crystal	symmetry	method	shear modulus [GPa]	Young's modulus [GPa]
sodium aluminum molybdenum oxide (NaAlMo2O8)	C2/c	DFT-r2SCAN	24	60
perovskite EuPdH3	-	DFT-r2SCAN	41	107
cobalt manganese silicide (Co2MnSi)	P4/mmm	DFT-r2SCAN	127	322
lithium nickel iron oxide (Li5Ni2Fe5O12)	C2	r2SCAN+U	88	221
ruthenium phosphide (RuP3)	P-1	DFT-r2SCAN	128	308
BiSc(BO3)2	R-3	r2SCAN+rVV10	64	169
Co2CuGe2	Pmma	DFT-r2SCAN	92	235
SiSe	Pnma	DFT-r2SCAN	18	42
LiNbO3-type FeGaO3	-	DFT-r2SCAN	92	243
lead titanium oxide (Pb8Ti8O23)	Pm	r2SCAN+U	37	93
Zr3NbSe8	R-3m	r2SCAN+rVV10	19	47
Mn-Ga-Al compound MnGaAl3	Imma	DFT-r2SCAN	51	127
Fe-Ni-Al compound FeNi3Al2	P-3m1	DFT-r2SCAN	51	139
lithium silver antimonide (Li2AgSb)	F-43m	DFT-r2SCAN	24	63
ordered CdSnSb1.5P0.5	C2	r2SCAN+rVV10	22	58
Sr2AlO3F	P4/nmm	DFT-r2SCAN	67	168